crystal; symmetry; system; functional; remark; result
β-Ga2O3; C2/m; Re on Ga's site, charge +1, spin 3/2, on the Ga site with 6 O at a mean 2.00 Å, about Cs symmetry, nucleus: Ga with 6 O at 1.91 to 2.13 Å, 3.11 Å from the atom with the most spin, mean of 2 alike; PBEsol on HSE06 geometries; -; "e²qQ/h for ⁶⁹Ga 10.1 MHz; net unpaired spin inside the atomic Voronoi polyhedron 0.015 electrons"
hydroxylated m-HfO₂(-111) (2.3 terminal OH and 2.3 μ-OH per nm²); -; "band of the symmetric Hf-O stretch of OH bonded to two Hf (mixed with the bend of OH bonded to two Hf; Hf-O stretch of OH bonded to two Hf; 2 modes per cell) at the reacting site after the step O-H* + HfCl4 → O-HfCl3* + HCl, 1.3 nm² cell"; r2SCAN+rVV10; "the product may have lower forms; less sure, as it couples to atoms that were held"; assigned motion's contribution to the vibrational band 49 %